{"formula": "amorphous phase of InGaZnO4 (270 K/ps quench)", "case": "In atom (bonded to 6 O at 2.10 to 2.33 Å), defect-free, quenched sample 3", "xc": "r2SCAN with semicore states", "remark": "such values missed their lab check, which had only other elements; a learned potential made the glass; the sign means little, as η is near 1", "¹¹⁵In quadrupole coupling C_Q (eQV_zz/h) [MHz]": 173}
{"formula": "the reaction Ru(cymene)(chd)* → Ru(cyclo[CH2CHCHCHCHCH])(cymene)* + H* on Ru(0001) precovered with 0.6 cymene per nm²", "case": "1.59 nm² cell, chd: 1,3-cyclohexadiene, cymene: p-cymene", "xc": "harmonic transition-state theory on optB88-vdW//rev-vdW-DF2", "remark": "the same calculation in rev-vdW-DF2 missed its lab check on clean surfaces' barriers; any barrier to entering the layer is left out; may be too fast, as any rise to the separated fragments isn't counted", "log10(s_r) at 300 °C, with s_r the reactive sticking coefficient without blocking by the layer": 0.0}
{"formula": "SiOCH, modeled as methylated amorphous SiO2 with 2.8 Si-CH3 and 1.4 OH per nm²", "case": "reaction ethanedithiol → C2H5S2* + H* (by S-H scission, opening one of the surface's Si-O bonds; ethanedithiol = 1,2-ethanedithiol), 1.45 nm² cell, gas at 10 Pa", "xc": "transition-state theory on optB88-vdW//r2SCAN+rVV10", "remark": "r2SCAN+rVV10 missed its lab check on sticking probabilities; one patch of a glass that a learned potential made; the slab may have a lower form", "E_a(from adsorbed state, 250 °C) in the Arrhenius rate law [eV]": 1.40, "base-10 logarithm of the unimolecular rate constant from the adsorbed state in s⁻¹ at 250 °C": -1.7, "log10 of the backward rate constant (s⁻¹) at 250 °C": 5.6, "log₁₀ of the forward reaction rate per surface site (s⁻¹) at 250 °C, back reaction ignored": -5.3}
{"formula": "amorphous Al2O3 with 7.2 OH per 100 Å² of surface", "case": "reaction MoCl5 → MoCl4* + Cl* at a full inhibitor layer of 1-octanethiol (bound by OctSH + OH* → C8H17S* + H2O; 4.5 per nm²), 1.11 nm² cell", "xc": "optB88-vdW//r2SCAN+rVV10", "remark": "not checked against measurements; from a constrained structure, not a true saddle; one patch of a glass that a learned potential made; the slab has a lower form", "saddle-point energy relative to the isolated reactants [eV]": 2.35, "activation energy from the adsorbed state [eV]": 3.04, "shift of the transition-state energy by the inhibitor, inhibited less uninhibited surface, each at its best site [eV]": 3.93}
{"formula": "elementary step HCOOH* + * → CHOH* + O* on Mo(321)", "xc": "optB88-vdW//rev-vdW-DF2", "remark": "the same calculation in rev-vdW-DF2 missed its lab check", "activation energy (E_a) relative to the adsorbed reactant state [eV]": 0.39, "saddle-point energy with respect to the gaseous reactant [eV]": -1.37}
{"formula": "bare Si(100), with buckled dimers (p(2×2))", "case": "P atom (bonded to 3 Cl, and to Si of the surface) of intact adsorbed PCl3, coverage 0.85 per nm²", "xc": "HSE06 ΔSCF on r2SCAN+rVV10 geometries", "remark": "not checked against measurements; at best metastable, as a reacted form is lower; less sure, as electrons probably drifted into a level that the hole pulls down", "P 2p3/2 core-level shift with respect to P bound to 3 Cl atoms in gaseous PCl3 [eV]": -1.57}
{"formula": "surface-hydroxylated m-HfO2(-111) (2.3 OH_t and 2.3 OH_br per nm²)", "case": "O atom (in CH3O; bonded to C, and to Hf of the surface; accepting 2 H bonds from O) of reacted SiMe3(OMe) (split into C3H9Si (on O) and CH3O (on Hf)), coverage 0.76 per nm²", "xc": "r2SCAN on r2SCAN+rVV10 geometries", "remark": "other products may be lower", "Bader charge on O in the ground state [e]": -1.25, "Bader charge on O in the core-hole state, including the charge of the hole [e]": -0.73, "increase in the adsorbate's Bader electron population with the core hole (an overestimate of the charge transfer)": 0.24}
{"formula": "fcc Cu(110) surface with one Al adatom per surface cell", "case": "108 Å² surface cell", "xc": "LAK + Boltzmann transport", "remark": "the same calculation in r2SCAN missed its lab check", "surface diffuseness 1 − p (0 = fully specular)": 0.348, "⟨Δρ·d⟩ per surface, average over current directions, thick film [μΩ cm nm]": 4.59, "resistivity increase due to surface scattering times film thickness, per surface, for thick films carrying current along [1-10] [μΩ cm nm]": 3.67, "resistivity increase due to surface scattering times film thickness, per surface, for thick films carrying current along [001] [μΩ cm nm]": 5.52, "non-specular (diffuse) scattering cross section per defect [Å²]": 25.9, "Δ(ρt) relative to the clean surface, per defect per nm² [μΩ cm nm]": 3.41}
{"formula": "Y-doped 180° (010) domain wall (Y on the Hf site) in the polar orthorhombic Pca2_1 phase of HfO2", "case": "with the tetragonal pattern reversed and the polar layers in register, which is locally Pbca, at +1% biaxial strain across the polar axis, charge -1, defect at (0, 0, 0) of the non-polar parent's cell, one defect per 53 Å² of wall, wall moving with oxygen crossing the cation plane", "xc": "LDA on r2SCAN+rVV10 geometries", "remark": "not checked against measurements; uncorrected for its images' field, which can attract the wall", "E_b (wall step through the defect, easier direction) [eV]": 0.908, "domain-wall step barrier through the defect, harder direction [eV]": 0.944, "maximum cumulative energy rise as the domain wall passes the defect, easier direction [eV]": 0.920, "overall energy barrier for the domain wall to pass the defect, harder direction [eV]": 0.961}
{"formula": "ordered Hf0.5Zr0.5O2", "sg": "Pc", "case": "Al-on-Zr substitution, polar orthorhombic phase, Hf and Zr in alternate (001) planes, charge +1, spin 1, about C1 symmetry, nucleus: Zr with 7 O at 2.00 to 2.51 Å, 2.51 Å from the atom with the most spin", "xc": "HSE06", "remark": "a lower, rearranged state exists", "⁹¹Zr quadrupole coupling constant C_Q [MHz]": -40.0, "nuclear quadrupole coupling asymmetry η": 0.68, "integrated spin magnetization in the atom's Voronoi volume [electrons]": -0.007, "s-orbital spin population in the atom's PAW sphere [electrons]": -0.001, "d contribution to the site's PAW-sphere spin magnetisation [electrons]": -0.005}
{"formula": "isolated B⁰–Sb⁰ atom pair", "case": "lowest electronic state found, head-on collision, by centre-of-mass energy", "xc": "scalar-relativistic CCSD(T)", "remark": "not checked against measurements", "distance of closest approach r_0 at E = 1000 eV [Å]": 0.4027, "distance of closest approach r_0 at E = 3000 eV [Å]": 0.2545}